Within PBEsol, Rb2CdF4 (I4/mmm, No. 139) is found to have a ΔEf of -2.5 eV atom⁻¹.
Within PBEsol, the Sr2Pt3Zn6(10-10) surface (P-62m, No. 189) (6.7 Å thick) (remark: doubtful) is found to have a density of electronic states g(E) within roughly 0.2 eV on either side of the Fermi level of 0.432 states/eV per atom.
Within PBEsol, a neutral F vacancy in BaAlGeF (P4/nmm) (32-atom cell, from the pure elements) is found to have an E_f of 5.3 eV.
Within r2SCAN+SOC, the BaAg3Sb2(110) surface (C2/m, No. 12) (4.4 Å thick) is found to have an ionization potential of 3.2 eV.
Ti3Ni4As4 (I-42m, No. 121) was studied in HSE06, where its calculated largest eigenvalue gap in the neighborhood of the Fermi level equals 1.107 eV and its calculated E_LUMO − E_HOMO equals 1.107 eV.
Within BEEF-vdW, Ta4W3 (Fmmm, No. 69) is found to have a density of electronic states g(E) within roughly 0.4 eV on either side of the Fermi level of 0.834 states/eV per atom.
Within HSE06, a (11-20) film of Mn2ZnC (about 8 Å thick (on the ordered crystal's own axes), with Cr for the outermost Mn) is found to have a density of electronic states g(E) within roughly 0.2 eV on either side of the Fermi level of 0.265 states/eV per atom, a spin polarization ratio near the Fermi energy of 9.55 % and a max. atomic spin moment ms of 2.916 μB.
Within r2SCAN, Ge_Al⁰ (4-fold site) in LaAgAl4Ge2 (R-3m, No. 166) (32 atoms per supercell) is found to have a density of electronic states g(E) within roughly 0.4 eV on either side of the Fermi level of 0.276 states/eV per atom.